We ran HSE06 on tetragonal CdIrZn<sub>2</sub> intermetallic (#119) and found that its average DOS within approximately ±0.2 eV of the Fermi level is 0.268 states/eV per atom and its mean Fermi velocity ⟨v<sub>F</sub>⟩ is 7.950 10⁵ m/s.
We ran r2SCAN on monoclinic barium indium oxide Ba<sub>2</sub>In<sub>2</sub>O<sub>5</sub> (#12) and found that its static dielectric constant κ is 15.